Computed values

r²SCAN gives Mo1 Nb1 W2 (F-43m) (remark: metallic, and in good metals electrons carry most of the heat) an electronic thermal conductivity by Wiedemann Franz at 300 K of 140 W/(m K), a bulk over shear modulus of 2.26, a longitudinal sound speed of 5.52 km/s, a transverse sound speed of 2.91 km/s, a mean sound speed of 3.26 km/s, a Debye temperature of 383 K and a minimum lattice thermal conductivity of 0.98 W/(m K).
r2SCAN+rVV10 gives Bi2 Cu1 Sc1 Se5 (Cmc2_1) an electron mass (along a) of 0.19 m_e, an electron mass (along b) of 0.28 m_e and an electron mass (along c) of 0.41 m_e.